First-principles data

1. Nb5 Sn6 V1 Y1 (#35): DFT-PBEsol (remark: doubtful: it includes the strain energy of another functional's geometry) mixing energy relative to YNb6Sn6 and YV6Sn6 in the P6/mmm structure 8.980 meV atom⁻¹